With DFT-PBEsol, we obtain for Rb2MgZnF6 (space group Fm-3m) (remark: doubtful) a hole mass (harmonic mean over directions) of 4.994 m_e.

Calculations on YInN<sub>2</sub> (space group I4<sub>1</sub>/amd) with DFT-r2SCAN yield a hole mass (harmonic mean over directions) of 0.634 m_e, a shear modulus (Hill average) of 102.2 GPa, a Young's modulus (Hill average) of 255.7 GPa, an elastic constant C11 of 273.1 GPa and an elastic constant C12 of 91.20 GPa.

With DFT-r2SCAN, we obtain for MgB2GeO6 (space group R-3) a hole mass (harmonic mean over directions) of 1.445 m_e.

With DFT (LDA), we obtain for NaIrS<sub>2</sub> (space group R3m) a hole mass (harmonic mean over directions) of 0.948 m_e.

With BLYP, we obtain for Al<sub>3</sub>AsSb<sub>2</sub> (space group P3m1) (remark: doubtful: the gap is so narrow that the bands may be inverted) a hole mass (harmonic mean over directions) of 0.134 m_e.

Calculations on Mg2Cd2SeTe3 (space group Fmm2) with MVS yield a hole mass (harmonic mean over directions) of 0.449 m_e.

Calculations on Rb<sub>2</sub>ZrCl<sub>4</sub>Br<sub>2</sub> (space group I4/m) with TASK (remark: doubtful) yield a hole mass (harmonic mean over directions) of 2.760 m_e.

With TASK, we obtain for BiN<sub>2</sub>F<sub>5</sub> (space group Immm) (remark: doubtful) a hole mass (harmonic mean over directions) of 9.156 m_e.

With DFT-PBEsol, we obtain for Rb<sub>2</sub>Au<sub>2</sub>HfS<sub>4</sub> (space group C222) a hole mass (harmonic mean over directions) of 0.726 m_e, a shear modulus (Hill average) of 15.62 GPa, a Young's modulus (Hill average) of 40.22 GPa, a Poisson's ratio (Hill average) of 0.288 and a longitudinal speed of sound in a polycrystal of 2.899 km/s.

With DFT-r2SCAN, we obtain for LuSc3S3O4 (space group Amm2) a hole mass (harmonic mean over directions) of 0.681 m_e and a highest zone-centre vibration of the computed cell of 604.6 cm⁻¹.

With DFT-r2SCAN, we obtain for cesium metatantalate (CsTaO<sub>3</sub>) (space group Cmmm) (remark: doubtful) a hole mass (harmonic mean over directions) of 1.935 m_e.

With vdW-DF-C09, we obtain for Li<sub>2</sub>RbPSe<sub>4</sub> (space group I-42m) a hole mass (harmonic mean over directions) of 1.485 m_e.

With DFT-PBEsol, we obtain for Ag<sub>2</sub>ZrF<sub>6</sub> (space group P-31m) (remark: doubtful) a hole mass (harmonic mean over directions) of 8.573 m_e.

Calculations on KHCl<sub>2</sub> (space group C2/c) with r2SCAN+D3(BJ)-ATM yield a hole mass (harmonic mean over directions) of 1.992 m_e.

Calculations on Ca<sub>2</sub>AuP (space group Fm-3m) with DFT-r2SCAN yield a hole mass (harmonic mean over directions) of 0.106 m_e.

Calculations on Mg2Ge2PBiAs2 (space group C2) with DFT-r2SCAN yield a hole mass (harmonic mean over directions) of 0.164 m_e and an energy of mixing from Mg2Ge2PAs3 and Mg2Ge2PBi3 in the C2 structure of 14.83 meV/atom.